Calculated properties

crystal & symmetry & case & theory & remark & result \\
\hline
Ba₂EuNiTa₂O₉ & #164 & - & r2SCAN+U & - & density 8.25 g/cm³; energy above competing phases 30 meV/atom \\
Fe₃Co₄Si & #139 & - & DFT (r2SCAN) & - & formation energy -0.3 eV/atom \\
CmAsTe & I4/mmm & - & r2SCAN+rVV10 & - & bulk modulus 68 GPa \\
CoICl & I212121 & transition: Néel & r2SCAN linear response & - & Curie-Weiss temperature by linear response -138 K; magnon bandwidth by linear response 25 meV; magnon speed by linear response 10.0 km/s \\
BaSr2Au2Sb2 & Immm & - & DFT (PBE) & - & net magnetic moment 0.0 μB/atom \\
KRh2Zn2B & P4/mmm & - & DFT (r2SCAN) & - & net magnetic moment 0.0 μB/atom \\
cotunnite lead dichloride & #62 & - & DFT (PBE) & - & net magnetic moment 0.0 μB/atom \\
Ba3As2S8 & C2 & - & DFT (r2SCAN) & - & density 3.82 g/cm³; energy above competing phases 11 meV/atom; cohesive energy 4.03 eV/atom \\
Ba₄Cu₃SnO₉ & #223 & - & DFT (r2SCAN) & - & volume 15 Å³/atom \\
TlAgF₆ & #2 & compare: mixture & BEEF-vdW & relaxed again to a volume 13% larger than its try's & formation energy in BEEF-vdW -1.470 eV per atom; spread of the formation energy over BEEF-vdW's ensemble 0.185 eV per atom; spread of the energy above the mixture of its competing phases 59 meV per atom; share of the ensemble in which it lies below the mixture of its competing phases 57 % \\
Ba₂TiReO₆ & #186 & - & DFT (r2SCAN) & - & net magnetic moment 0.0 μB/atom \\
Eu2TiN3H & Immm & - & DFT (r2SCAN) & - & formation energy -1.2 eV/atom \\
TmNi₃Be₂ & #191 & - & DFT (PBE) & - & formation energy -0.5 eV/atom \\
Ta₅VS₄ & #39 & - & r2SCAN+rVV10 & - & volume 18 Å³/atom \\
Cs2MgSn & P3121 & - & DFT (r2SCAN) & - & formation energy -0.2 eV/atom \\
Ra₂AcSbO₆ & #148 & - & DFT (r2SCAN) & - & volume 17 Å³/atom \\